Computed values

When rock-salt CaTe in Fm-3m (no spin) is calculated with r²SCAN, the density is 4.29 g/cm³ and the cohesive energy is 4.10 eV/atom. In the lab, CaTe (B1, Fm-3m) shows a density of 4.33 g/cm³. In the lab, CaTe (Fm-3m) shows a cohesive energy of 662 kJ/mol (heats of formation). We ran PBE on the Fe-Ir compound FeIr in P4/mmm, tetragonal and found that its density is 15.58 g/cm³, its cohesive energy is 6.23 eV/atom and its states at Fermi level is 0.88 per eV per atom. We ran r²SCAN+U on HgZnCrCl4 (mercury zinc chromium chloride) in I-4, tetragonal and found that its density is 4.37 g/cm³ and its energy above competing phases is 68 meV/atom. We ran r²SCAN on LiCuO2 (lithium copper oxide) in P3m1, trigonal and found that its density is 4.95 g/cm³ and its cohesive energy is 4.04 eV/atom.